Computed values

Zn$_{5}$S$_{2}$Se$_{2}$Te (No. 44), (100) face, 8.0 Å slab by optB88-vdW (remark: doubtful: it includes the strain energy of another functional's geometry) => surface energy γ 0.46 J m⁻²